First-principles data

Calculations on Y2MnRh3 in R-3m with r2SCAN meta-GGA yield a shear elastic modulus of 49.0 GPa, a Young's modulus E of 131 GPa, a negative ratio of transverse to axial strain of 0.34, a density of 8.42 g cm⁻³, a hydrostatic bulk modulus of 132 GPa and an A^U of 0.86.